Calculated properties

compound  space group  functional  remark  result
Pd3In  Pm-3m, #221  PBEsol + Boltzmann transport  the same calculation in r2SCAN missed its lab check  phonon-limited resistivity at 295 K 10.4 μΩ cm; phonon-limited resistivity at 373 K 13.3 μΩ cm; phonon-limited resistivity at 673 K 24.1 μΩ cm
Li2CuSn  F-43m  PBEsol + Boltzmann transport with electron-phonon scattering  the same calculation in r2SCAN missed its lab check  phonon-limited resistivity at 295 K 6.93 μΩ cm; electron mean free path at 295 K, as ρλ over the phonon-limited resistivity 15.8 nm